First-principles data

Within SevenNet-0 (machine-learned potential), Pd<sub>4</sub>Mg<sub>3</sub>Al (space group P4/mmm) (P4/mmm site ordering, fraction of unlike pairs = 33%) is found to have a ΔE relative to the Im-3m configuration of -12.77 meV/atom. Mg<sub>4</sub>ZnS<sub>5</sub> (space group R3m) (uniaxial strain ε = +1.5% along [11-20]) was studied in GW (G0W0@r²SCAN), where its computed minimum direct band gap equals 4.397 eV. Ga<sub>8</sub>Te<sub>5</sub>Se<sub>3</sub> (space group Pm) (Pm site ordering, fraction of unlike pairs = 36%) was studied in r²SCAN+D3(BJ), where its volume per atom equals 28.2 Å3/atom. Within r²SCAN+rVV10, Nb7Ni (space group Im-3m) (on the lattice of V7Ni) is found to have a near-Fermi-level density of states (DOS, window half-width ≈ 0.2 eV) of 0.688 states/eV per atom and a maximum local spin moment of 0.000 μB. Within r²SCAN, HfTiFe4 (space group P-3m1) (remark: doubtful) is found to have a computed bandgap of 0.00 eV. W<sub>2</sub>FeB<sub>2</sub> (space group P4/mbm) (+1.5% strain along the [001] axis, no transverse cell relaxation) was studied in LDA, where its net magnetization equals 0.29 μ_B/atom. Within MGGAC, Sc<sub>3</sub>S<sub>2</sub> (space group R-3m) (ε<sub>biax</sub> = -1.5% in the (10-10) plane) is found to have a near-Fermi-level density of states (DOS, window half-width ≈ 0.2 eV) of 0.745 states/eV per atom. Within r²SCAN, hexagonal close-packed elemental magnesium (+3% biaxial strain in (0001), no Poisson relaxation) is found to have an average nearest-neighbor distance ⟨d<sub>NN</sub>⟩ of 3.191 angstrom, a minimum distance from Mg to its nearest neighbors of 3.191 angstrom and a first-shell Mg bond distance (max.) of 3.266 angstrom. HfRuSi (space group Pnma) was studied in PET-OMat-S (machine-learned potential), where its volume per atom equals 15.9 Å3/atom. W<sub>2</sub>MoO<sub>6</sub> (space group P-31m) was studied in PBEsol+DMFT, where its maximum dynamically screened moment of a d shell in the paramagnetic state equals 0.745 μB, its max. instantaneous d moment equals 1.836 μB and its ratio of the quasiparticle effective mass to the band mass equals 1.526. MoOBrCl<sub>3</sub> (space group P1) was studied in r²SCAN+rVV10, where its computed minimum direct band gap equals 1.133 eV. Within PBEsol, Cd<sub>4</sub>S<sub>2</sub>SeTe (space group R3m) is found to have a volume per atom of 22.2 Å3/atom.